* CuSnTeO6 (C2/c): r2SCAN shifted to the HSE06 gap n∞ 1.98, high-frequency dielectric constant ε∞ 3.91, refractive index at 589 nm 2.04, long-wavelength Δn 0.057, birefringence Δn at 589 nm 0.063, reciprocal dispersive power 21
* CH2ClHgN5 (P2_1/c): r2SCAN+rVV10 shifted to the HSE06 gap n∞ 1.91, high-frequency dielectric constant ε∞ 3.64, refractive index at 589 nm 1.95, long-wavelength Δn 0.214, birefringence Δn at 589 nm 0.230, reciprocal dispersive power 32
* rubidium zinc neptunium sulfide (RbZnNpS3) (Cmcm): r2SCAN+rVV10 shifted to the HSE06 gap n∞ 2.23, high-frequency dielectric constant ε∞ 4.98, refractive index at 589 nm 2.40, long-wavelength Δn 0.215, birefringence Δn at 589 nm 0.347, threshold energy for direct absorption of 1 per micrometer 2.50 eV
* Fe2PoCl8 (C2/m): r2SCAN+U+rVV10 shifted to the HSE06 gap n∞ 2.06, high-frequency dielectric constant ε∞ 4.23, refractive index at 589 nm 2.20, long-wavelength Δn 0.147, birefringence Δn at 589 nm 0.220, threshold energy for direct absorption of 1 per micrometer 2.49 eV
* TlNO3-II (P31): r2SCAN shifted to the HSE06 gap n∞ 1.89, high-frequency dielectric constant ε∞ 3.57, refractive index at 589 nm 1.94, long-wavelength Δn 0.013, birefringence Δn at 589 nm 0.014, reciprocal dispersive power 26 [observed: TlNO3 (orthorhombic, Pnma): refractive index = 1.817 (at 589 nm)]
* lithium strontium iridium oxide (Li3Sr2IrO6) (P-1): r2SCAN shifted to the HSE06 gap n∞ 2.09, high-frequency dielectric constant ε∞ 4.35, long-wavelength Δn 0.121, birefringence Δn at 589 nm 1.687, threshold energy for direct absorption of 1 per micrometer 1.92 eV, theoretical absorption onset relative to the band gap 0.03 eV
* tantalum iron ruthenium arsenide (Ta2FeRuAs2) (Pm): r2SCAN shifted to the HSE06 gap n∞ 4.13, high-frequency dielectric constant ε∞ 17.1, refractive index at 589 nm 4.96, long-wavelength Δn 0.024, birefringence Δn at 589 nm 0.023, threshold energy for direct absorption of 1 per micrometer 2.24 eV
* K2ZrSi3O9 (P6_3/m): r2SCAN shifted to the HSE06 gap n∞ 1.63, high-frequency dielectric constant ε∞ 2.65, refractive index at 589 nm 1.64, long-wavelength Δn 0.025, birefringence Δn at 589 nm 0.027, reciprocal dispersive power 59 [observed: refractive index = 1.653 (wadeite, at 589 nm, along c); K2ZrSi3O9 (wadeite, P-6): size of the birefringence = 0.03 (at 589 nm)]
* C13H15FO2 (P-1): r2SCAN+rVV10 shifted to the HSE06 gap n∞ 1.68, high-frequency dielectric constant ε∞ 2.83, refractive index at 589 nm 1.71, long-wavelength Δn 0.192, birefringence Δn at 589 nm 0.213, reciprocal dispersive power 35
* K3Eu(BO3)2 (Pnnm): r2SCAN shifted to the HSE06 gap n∞ 1.65, high-frequency dielectric constant ε∞ 2.73, refractive index at 589 nm 1.71, long-wavelength Δn 0.080, birefringence Δn at 589 nm 0.123, reciprocal dispersive power 10
* CuSeO3 (C2/m): r2SCAN+rVV10 shifted to the HSE06 gap n∞ 1.95, high-frequency dielectric constant ε∞ 3.80, refractive index at 589 nm 2.01, long-wavelength Δn 0.174, birefringence Δn at 589 nm 0.195, reciprocal dispersive power 18
* BaLaCuTiO6 (Pmma): r2SCAN shifted to the HSE06 gap n∞ 2.81, high-frequency dielectric constant ε∞ 7.88, refractive index at 589 nm 3.89, long-wavelength Δn 0.176, birefringence Δn at 589 nm 0.984, threshold energy for direct absorption of 1 per micrometer 1.87 eV
* C6H2CaO4S (Pbcm): r2SCAN+rVV10 shifted to the HSE06 gap n∞ 1.89, high-frequency dielectric constant ε∞ 3.57, refractive index at 589 nm 1.96, long-wavelength Δn 0.383, birefringence Δn at 589 nm 0.467, reciprocal dispersive power 15
* SmErIn2Se4 (P2/m): r2SCAN+rVV10 shifted to the HSE06 gap n∞ 2.92, high-frequency dielectric constant ε∞ 8.52, refractive index at 589 nm 3.37, long-wavelength Δn 0.170, birefringence Δn at 589 nm 0.368, threshold energy for direct absorption of 1 per micrometer 2.11 eV
* Rb2CrBr4Cl2 (Cmme): r2SCAN+U+rVV10 shifted to the HSE06 gap n∞ 5.16, high-frequency dielectric constant ε∞ 26.7, refractive index at 589 nm 1.76, long-wavelength Δn 5.407, birefringence Δn at 589 nm 0.306, threshold energy for direct absorption of 1 per micrometer 0.31 eV
* cesium rubidium potassium iodide (Cs3Rb2KI6) (C2/m): r2SCAN shifted to the HSE06 gap+SOC n∞ 1.71, high-frequency dielectric constant ε∞ 2.91, refractive index at 589 nm 1.74, long-wavelength Δn 0.003, birefringence Δn at 589 nm 0.004, reciprocal dispersive power 26